{"compound": "tetragonal ordered Mg₀.₅Zn₀.₅Se", "space_group": "P-4m2", "system": "Mo substitutional on Mg (Mo_Mg), an ordered alloy", "method": "HSE06", "distance between Mo and its nearest neighbor Se in the +2 charge state [Å]": 2.42, "molybdenum displacement from the lattice site in the +2 charge state [Å]": 0.01, "distance between Mo and its nearest neighbor Se in the 0 charge state [Å]": 2.57, "molybdenum displacement from the lattice site in the 0 charge state [Å]": 0.02, "distance between Mo and its nearest neighbor Se in the -1 charge state [Å]": 2.60, "molybdenum displacement from the lattice site in the -1 charge state [Å]": 0.11}